Sc4TlIn3Se8 (R-3m)
functional: HSE06
energy of mixing from ScInSe2 and ScTlSe2 in the R-3m structure: 0.552 meV/atom